Formula; Space group; System; Method; Result
C5H5ClIAs; #11; -; r2SCAN+D3(BJ); atomic volume 16.7 Å^3/atom
CH4N2O; #18; -; LDA; average electron effective mass 0.98 m0
Mn2Rh3Sb; #164; biaxially strained by -3% in the (0001) plane; AM05; "DOS near EF (about ±0.2 eV) 0.581 states/eV per atom; spin polarisation near the Fermi level -6.07 %; maximum site-projected spin moment 3.615 Bohr magnetons"
Ti5Co4Al; P4/mmm; -2% biaxial strain in the (110) plane; PBEsol+DMFT; "largest local d moment surviving at long times in the paramagnet 0.409 Bohr magnetons; maximum instantaneous local moment of a d shell 1.658 Bohr magnetons; quasiparticle mass enhancement 1.487"